Simulation summary

1. Cd3TeS2 [Cmc21], +2.4% uniaxial strain along [100]: HSE06@PBE theoretical bandgap 1.70 eV
2. RbCsFCl [P4mm], +1% uniaxial strain along [110]: DFT (PBE) theoretical smallest direct gap 4.788 eV